First-principles data

ωB97M-V//ωB97X-D3(BJ) predicts that the gas-phase dissociation InH2(NEtMe)⁺ → InH(NEtMe)⁺ + H (remark: not checked against measurements) has a 0 K dissociation energy of 2.00 eV.